DFT results

At the a learned potential level, amorphous Ge₁₃.₅Sb₂₄Se₃₆.₉S₂₅.₆ shows a mass density of 4.215 g/cm3, an atomic number density of 33.24 atoms/nm³ and a mean number of nearest neighbours per atom of 2.576. According to r2SCAN+rVV10, amorphous 85.7TiO₂·14.3Bi₂O₃ (remark: a learned potential made the glass) has a mass density of 5.441 g/cm3, a modulus of elasticity in tension of 98.8 GPa, an average cation coordination number of 5.77, an average bond length of 2.055 Å and an E_form of -2.89 eV/atom. According to r2SCAN+rVV10, amorphous Ti85Bi15 oxide (remark: a learned potential made the glass) has a mass density of 4.857 g/cm3, a modulus of elasticity in tension of 110 GPa, an average cation coordination number of 5.75, an average bond length of 2.013 Å and an E_form of -3.06 eV/atom. At the r2SCAN+rVV10 level, amorphous Si₀.₈B₀.₂O₀.₇₆N₀.₇₆ (remark: a learned potential made the glass) shows a mass density of 2.551 g/cm3, a modulus of elasticity in tension of 140 GPa, an average cation coordination number of 3.76, an average bond length of 1.651 Å and an E_form of -1.83 eV/atom. According to a learned potential, amorphous As24Sb13Ge11.5Se51.5 has a mass density of 4.531 g/cm3, an atomic number density of 32.94 atoms/nm³ and a mean number of nearest neighbours per atom of 2.652. At the r2SCAN+rVV10 level, amorphous 75Ta₂O₅·25Bi₂O₃ (remark: a learned potential made the glass) shows a mass density of 7.891 g/cm3, a modulus of elasticity in tension of 75.9 GPa, an average cation coordination number of 5.67, an average bond length of 2.048 Å and an E_form of -2.71 eV/atom. According to r2SCAN+rVV10, amorphous Ge₄₀Te₅Se₅₅ (remark: a learned potential made the glass) has a mass density of 4.533 g/cm3, a modulus of elasticity in tension of 21.9 GPa, a mean number of nearest neighbours of 2.76, an average bond length of 2.429 Å and an E_form of -0.159 eV/atom. According to r2SCAN+rVV10, amorphous Si₀.₉₃B₀.₀₇O₀.₇₁₂N₀.₈₃₆ (remark: a learned potential made the glass) has a mass density of 2.661 g/cm3, a modulus of elasticity in tension of 154 GPa, an average cation coordination number of 3.91, an average bond length of 1.679 Å and an E_form of -1.79 eV/atom. According to r2SCAN+rVV10, amorphous 71ZrO₂·18.3Bi₂O₃·10.7HfO₂ (remark: a learned potential made the glass) has a mass density of 6.887 g/cm3, a modulus of elasticity in tension of 108 GPa, an average cation coordination number of 6.09, an average bond length of 2.179 Å and an E_form of -3.01 eV/atom. According to a learned potential, amorphous 89.5SiO₂·5.3Al₂O₃·5.3MgO has a mass density of 2.258 g/cm3, an atomic number density of 67.78 atoms/nm³ and an average cation coordination number of 4.035. At the a learned potential level, amorphous Si43Y36Mg21 oxide shows a mass density of 3.643 g/cm3, an atomic number density of 76.40 atoms/nm³ and an average cation coordination number of 5.169. At the r2SCAN+rVV10 level, amorphous Si₀.₇₉B₀.₂₁O₀.₈₈₉N₀.₆₇₁ (remark: a learned potential made the glass) shows a mass density of 2.517 g/cm3, a modulus of elasticity in tension of 128 GPa, an average cation coordination number of 3.76, an average bond length of 1.641 Å and an E_form of -1.97 eV/atom. According to r2SCAN+rVV10, amorphous Ga₂₆Ge₄₂Se₃₂ (remark: a learned potential made the glass) has a mass density of 5.055 g/cm3, a modulus of elasticity in tension of 62.8 GPa, a mean number of nearest neighbours of 3.59, an average bond length of 2.471 Å and an E_form of -0.193 eV/atom. At the r2SCAN+rVV10 level, amorphous 25Bi₂O₃·48.8TiO₂·26.2PbO (remark: a learned potential made the glass) shows a mass density of 7.059 g/cm3, a modulus of elasticity in tension of 56.8 GPa, an average cation coordination number of 5.30, an average bond length of 2.190 Å and an E_form of -2.22 eV/atom. According to r2SCAN+rVV10, amorphous Si72Y23Al5 oxynitride with 43% N (remark: a learned potential made the glass) has a mass density of 3.431 g/cm3, a modulus of elasticity in tension of 135 GPa, an average cation coordination number of 4.56, an average bond length of 1.916 Å and an E_form of -2.30 eV/atom. At the DFT-r2SCAN level, amorphous Fe₆₆Co₂₄B₁₀ (remark: a learned potential made the glass) shows a mass density of 7.753 g/cm3, a mean number of nearest neighbours of 12.5, an average bond length of 2.511 Å and an E_form of 0.0669 eV/atom.